Computed values

Crystal & Symmetry & Theory & net magnetization [μB/atom] \\
\hline
Cu3NiSe4 & I-42m & r2SCAN & 0.00 \\